First-principles data

NbTiSi2As2 [P4mm] by rev-vdW-DF2 => density of states within about 0.4 eV of the Fermi level 0.309 states/eV per atom
HfGe [Fm-3m], Al substituting for Ge, 1 in 16 by PBEsol => density of states within about 0.4 eV of the Fermi level 0.283 states/eV per atom
CoCuLa2Ge4 [Pm] by HSE06 => density of states within about 0.4 eV of the Fermi level 0.325 states/eV per atom
CoRuMoSi3 [R3m], W-on-Mo substitution (4-fold site), 1 out of 6 by HSE06 => density of states within about 0.4 eV of the Fermi level 0.252 states/eV per atom
ZnAgMn [P4/nmm], neutral missing Zn atom, 24-atom simulation cell by r2SCAN => density of states within about 0.4 eV of the Fermi level 0.371 states/eV per atom, spin polarisation near the Fermi level -13.44 %, net spin moment of the cell 27.55 μB, largest spin moment on one atom 3.562 μB
A15 AuTa3, Nb-on-Au substitution, 12.5% Nb substitution by r2SCAN+D3(BJ)-ATM => density of states within about 0.4 eV of the Fermi level 0.973 states/eV per atom
PtSeTe [P21/m], neutral Pt-on-Te antisite, 24-atom cell by PBEsol => density of states within about 0.4 eV of the Fermi level 0.319 states/eV per atom
PdNbGe [P-62m], neutral missing Nb atom, 27-atom simulation cell by LDA => density of states within about 0.4 eV of the Fermi level 0.656 states/eV per atom
Mo4Ni3CrB4 [Aem2] by PBEsol => density of states within about 0.4 eV of the Fermi level 0.685 states/eV per atom, energy of mixing from CrMoB and NiMoB in the P4/nbm structure 11.24 meV/atom
ZnSc4N3 [P6_3/mmc], Fe-on-Zn substitution, 16.7% Fe substitution by SOGGA11 => density of states within about 0.4 eV of the Fermi level 0.442 states/eV per atom, spin polarisation near the Fermi level -16.71 %, net spin moment of the cell 1.825 μB, largest spin moment on one atom 2.312 μB
Sr10Si10O [C2/m] by r2SCAN => density of states within about 0.4 eV of the Fermi level 0.285 states/eV per atom
NiCu2GeO5 [C2/m] by LDA => density of states within about 0.4 eV of the Fermi level 0.504 states/eV per atom, spin polarisation near the Fermi level -14.04 %, largest spin moment on one atom 1.471 μB
In2Sc6N [Fm-3m] by r2SCAN => density of states within about 0.4 eV of the Fermi level 0.893 states/eV per atom
Al7Zn4Y3 [C2/m] by optB88-vdW => density of states within about 0.4 eV of the Fermi level 0.373 states/eV per atom
Ga6MoHf [P4/mmm], Ta-on-Hf substitution, 1 out of 4 by WC => density of states within about 0.4 eV of the Fermi level 0.423 states/eV per atom
Cu6PdPt [P4/mmm], neutral Cu antisite on the Pd site, 32-atom simulation cell by r2SCAN => density of states within about 0.4 eV of the Fermi level 0.350 states/eV per atom